We ran DFT (r2SCAN) on Ti4Co7Ge6 (space group Im-3m) and found that its max. phonon frequency is 354 cm⁻¹, its phonon band centre is 208 cm⁻¹, its θD (from mean phonon frequency) is 399 K, its largest frequency gap in the phonon band structure is 0 cm⁻¹, its energy of zero-point lattice vibrations is 38.7 meV per atom and its constant-volume specific heat (Cv, 298 K) is 0.372 J g⁻¹ K⁻¹.
When SnO (space group #29) is calculated with r2SCAN+rVV10 and r2SCAN, the effective longitudinal optical phonon frequency is 55 meV.
We ran DFT (r2SCAN) on CdCuAgSiS₄ (space group #82) and found that its temperature derivative of the valence band maximum energy at 300 K without thermal expansion is 0.10 meV/K, its fixed-lattice zero-point renormalisation of the valence band edge is 42 meV and its electron–phonon renormalisation of the valence band maximum at 300 K with fixed lattice parameters is 58 meV.
We ran HSE06+SOC on n-type carriers in Be₂CdSe₃ (space group #43) and found that its peak thermoelectric power factor per relaxation time at 300 K for a thermopower magnitude of 100 μV/K or more is 3.5 ×10¹⁰ W/(m K² s) and its peak thermoelectric power factor per relaxation time at 600 K for a thermopower magnitude of 100 μV/K or more is 15 ×10¹⁰ W/(m K² s).
We ran HSE06+SOC on holes in Mg(H2PO4)2·2H2O (space group P21/c) (remark: The holes are so heavy that they may hop rather than move in bands, which the calculation assumes) and found that its Seebeck coefficient at 900 K and a carrier concentration of 1e+18 cm⁻³ is 842 μV/K, its Seebeck coefficient at 900 K and a carrier concentration of 1e+19 cm⁻³ is 643 μV/K, its Seebeck coefficient at 900 K and a carrier concentration of 1e+20 cm⁻³ is 445 μV/K and its Seebeck coefficient at 900 K and a carrier concentration of 1e+21 cm⁻³ is 243 μV/K.
When holes in AlSb (space group F-43m) is calculated with PBEsol on HSE06 bands+SOC, the maximum phonon energy is 42 meV.
We ran r2SCAN+U on V₃Mn₂O₈ (space group #12) (evaluated at temperature T = 600 K) and found that its ω at 50% κph accumulation (100 nm grains) is 82 cm⁻¹ and its ω at 90% κph accumulation (100 nm grains) is 288 cm⁻¹.
We ran DFT (r2SCAN) on CdO (space group #225) and found that its one-dimensional r.m.s. amplitude of vibration of cadmium atoms at 0 K is 0.036 Å and its one-dimensional r.m.s. amplitude of vibration of oxygen atoms at 0 K is 0.060 Å.
We ran DFT (r2SCAN) on half-Heusler ScNiBi (space group F-43m) and found that its one-dimensional r.m.s. amplitude of vibration of scandium atoms at 298 K is 0.077 Å, its one-dimensional r.m.s. amplitude of vibration of nickel atoms at 298 K is 0.078 Å and its one-dimensional r.m.s. amplitude of vibration of bismuth atoms at 298 K is 0.070 Å.
We ran r2SCAN+U on Ga2CrSbO8 (space group Cmmm) (at 600 K) and found that its ω at 50% κph accumulation (100 nm grains) is 124 cm⁻¹ and its ω at 90% κph accumulation (100 nm grains) is 288 cm⁻¹.
We ran DFT (r2SCAN) on GeRuSe (space group #31) and found that its piezoelectric stress coefficient e33 maximized over crystal orientation is 0.93 C/m2, its maximum longitudinal piezoelectric coefficient d33* is 2.9 pC/N, its largest piezoelectric shear constant d is 5.1 pC/N, its absolute value of the hydrostatic piezoelectric charge coefficient is 3.8 pC/N, its longitudinal g_max is 11.3 mV m/N and its max. thickness-mode k² is 1.0 %.
When Ba₂VB₂O₆ (space group #12) (evaluated at temperature T = 300 K) is calculated with r2SCAN+U, the lattice thermal conductivity κL of an individual 100 nm crystallite along the a axis is 3.1 W/(m K), the lattice thermal conductivity along the b axis within a single 100 nm grain is 2.5 W/(m K) and the c-axis lattice thermal conductivity of a single 100 nm grain is 1.8 W/(m K).